Computed values

At the MN15-L level, PbHgSe2 (Pmc21) shows a calculated minimum direct band gap of 1.303 eV.
According to HSE06, LuAlH6 (R-3m) has a calculated minimum direct band gap of 3.854 eV and a hole effective mass (harmonic mean over directions) of 0.439 m_e.
At the r2SCAN+D3(BJ) level, CaS2C2O6F6 (R-3) shows a calculated minimum direct band gap of 7.556 eV.
At the HSE06 level, zinc blende MgSe (under +1.12% shear between [001] and [110]) shows a calculated minimum direct band gap of 3.568 eV, a hole effective mass (harmonic mean over directions) of 0.533 m_e, a strain energy Es of 0.263 meV per atom and a shearing stress (τ) of 0.285 GPa. In the lab, unstrained MgSe (zinc blende, F-43m) shows a band gap of 4.05 eV (300 K).
At the HSE06 level, Li2BaSiO4 (I-42m) (fixed Li2BaGeO4 cell) shows a calculated minimum direct band gap of 6.283 eV and a hole effective mass (harmonic mean over directions) of 1.306 m_e.
At the HSE06@PBE level, Zn2SSe (Cm) shows a calculated minimum direct band gap of 2.717 eV.
At the r²SCAN level, Rb2GeCl4 (C2/m) shows a calculated minimum direct band gap of 3.280 eV.
According to HSE06@PBE, mixed-valence perovskite CsAuBr3 ((001)-plane biaxial strain: -1.6%) has a calculated minimum direct band gap of 0.893 eV. In the lab, unstrained CsAuBr3 (I4/mmm) shows a band gap of 1.6 eV.
At the HSE06 level, MgY2SiSe6 (R-3) shows a calculated minimum direct band gap of 1.346 eV.
According to CAM-B3LYP, stannite Cu2HgSnSe4 (I-42m) has a calculated minimum direct band gap of 2.592 eV. Experimentally, Cu2HgSnSe4 (I-42m) has a band gap of 0.17 eV (stannite, 300 K, direct).
At the PBE0 level, AcLaTl2Te3Se (C2/m) shows a calculated minimum direct band gap of 2.673 eV.
According to PBEsol, Mg2Pb2S2TeSe (Pm) has a calculated minimum direct band gap of 1.621 eV.
At the HSE06 level, Ga7AlAs2Sb6 (Pm) shows a calculated minimum direct band gap of 0.432 eV.
According to PBEsol, LaYAl2O6 (P4/mmm) has a calculated minimum direct band gap of 3.456 eV.
According to HSE06+D3, C10H10Cl2ZnN6O2 (P-1) (fixed C10H10Cl2HgN6O2 cell) has a calculated minimum direct band gap of 3.883 eV.
At the evGW@r2SCAN level, La4Y3AlO12 (P-1) (+2.4% equibiaxial strain in (100), other strain components zero) shows a calculated minimum direct band gap of 7.973 eV.